Computed values

When ZrTaMo2S8 [Pmm2] (+2% biaxial strain in the (010) plane, other dimensions held) is calculated with MS-PBEl, the density of states within about 0.4 eV of the Fermi energy is 0.502 states/eV per atom. When Cd5S2Se2Te [P1, No. 1] (Cm order with 58% unlike pairs) is calculated with GGA-PBEsol, the density of states within about 0.4 eV of the Fermi energy is 0.175 states/eV per atom and the energy relative to the C2/m ordering is -0.293 meV per atom. When Ir2Pd3RuSi3 [Ima2, No. 46] is calculated with TM, the density of states within about 0.4 eV of the Fermi energy is 0.683 states/eV per atom. When CdCu3Ti8 [C2/m, No. 12] (+2.4% uniaxial strain along [001]) is calculated with GGA-PBEsol, the density of states within about 0.4 eV of the Fermi energy is 0.928 states/eV per atom, the E_strained − E_unstrained is 1.974 meV per atom and the longitudinal stress in uniaxial tension (+) or compression (−) is 1.384 GPa. We ran GGA-PBEsol on CGe5 [Fmmm, No. 69] (on the lattice of Si5C) and found that its density of states within about 0.4 eV of the Fermi energy is 0.159 states/eV per atom. When NbPtS8Sn2 [P2/m, No. 10] is calculated with vdW-DF2, the density of states within about 0.4 eV of the Fermi energy is 0.294 states/eV per atom. When NbSeTe3W [P3m1, No. 156] is calculated with r²SCAN+rVV10, the density of states within about 0.4 eV of the Fermi energy is 0.461 states/eV per atom. We ran GGA-PBEsol on HfNi3P4PdTi2 [Pm, No. 6] (at 8 GPa) and found that its density of states within about 0.4 eV of the Fermi energy is 0.358 states/eV per atom. We ran r²SCAN on HfMgRh4Zn2 [I4mm, No. 107] and found that its density of states within about 0.4 eV of the Fermi energy is 0.337 states/eV per atom and its total energy with respect to the P4/mmm configuration with 100% unlike-atom pairs is -2.340 meV per atom. We ran r²SCAN on ordered Pd5Se0.5S3.5 [P1, No. 1] (-2% uniaxial strain along [010]) and found that its density of states within about 0.4 eV of the Fermi energy is 0.417 states/eV per atom, its E_strained − E_unstrained is 2.008 meV per atom and its longitudinal stress in uniaxial tension (+) or compression (−) is -1.859 GPa. When AuBaZn [Cmcm, No. 63] is calculated with r²SCAN, the density of states within about 0.4 eV of the Fermi energy is 0.594 states/eV per atom. We ran PBEsol+SOC on Hf3S4Se4V [P-3m1, No. 164] and found that its density of states within about 0.4 eV of the Fermi energy is 0.293 states/eV per atom, its highest spin moment of any atom is 1.208 μ_B and its largest magnitude of the atomic orbital moment μ_L is 0.014 μ_B. We ran r²SCAN on PdSi3Zr3 [C2/m, No. 12] (+1.5% biaxial strain in the (001) plane) and found that its density of states within about 0.4 eV of the Fermi energy is 0.428 states/eV per atom, its E_strained − E_unstrained is 6.958 meV per atom and its average in-plane normal stress (+ tensile, − compressive) is 4.210 GPa. We ran r²SCAN+D3(BJ) on PtSSe [P3m1, No. 156] (at 6 GPa) and found that its density of states within about 0.4 eV of the Fermi energy is 0.232 states/eV per atom. When Cu2Sn2Te3 [P21/c] (at 2 GPa) is calculated with GGA-PBEsol, the density of states within about 0.4 eV of the Fermi energy is 0.314 states/eV per atom. We ran GGA-PBEsol on La [P63/m] and found that its density of states within about 0.4 eV of the Fermi energy is 1.742 states/eV per atom. When Mo3VS8 [P-6m2] (-1.5% biaxial strain in the (0001) plane) is calculated with GGA-PBEsol, the density of states within about 0.4 eV of the Fermi energy is 0.202 states/eV per atom, the spin polarization around the Fermi energy is -5.97 % and the highest spin moment of any atom is 0.452 μ_B. When HfS8SnV2 [P2/m, No. 10] (on the lattice of TiV2SnS8) is calculated with r²SCAN+D3(BJ), the density of states within about 0.4 eV of the Fermi energy is 0.367 states/eV per atom, the spin polarization around the Fermi energy is 80.26 % and the highest spin moment of any atom is 1.203 μ_B. We ran r²SCAN-L on manganese(III) fluoride [C2/c, No. 15] (spins parallel) and found that its density of states within about 0.4 eV of the Fermi energy is 0.148 states/eV per atom, its spin polarization around the Fermi energy is 100 % and its highest spin moment of any atom is 3.745 μ_B. Experimentally, MnF3 (monoclinic, C2/c) has an ordered moment of 4 μB (for Mn, neutron diffraction). When CoFe3Ni6Pd2 [P4mm, No. 99] (+1% biaxial strain in the (110) plane) is calculated with HSEsol, the density of states within about 0.4 eV of the Fermi energy is 0.278 states/eV per atom, the spin polarization around the Fermi energy is -23.79 % and the highest spin moment of any atom is 3.572 μ_B. When Ge4HfTa4TiZr2 [P4mm, No. 99] (-1% uniaxial strain along [100]) is calculated with r²SCAN, the density of states within about 0.4 eV of the Fermi energy is 0.486 states/eV per atom, the E_strained − E_unstrained is 0.346 meV per atom and the longitudinal stress in uniaxial tension (+) or compression (−) is -0.691 GPa. We ran rSCAN on Ag3Br8Cu [R-3m, No. 166] and found that its density of states within about 0.4 eV of the Fermi energy is 0.876 states/eV per atom. When Ca3Cr2O7 [I4/mmm, No. 139] is calculated with LDA (remark: not the ground state), the density of states within about 0.4 eV of the Fermi energy is 0.472 states/eV per atom, the spin polarization around the Fermi energy is 56.77 % and the highest spin moment of any atom is 1.433 μ_B. When Ru2Co3Si10 [R-3m] (at 5 GPa) is calculated with GGA-PBEsol, the density of states within about 0.4 eV of the Fermi energy is 0.381 states/eV per atom.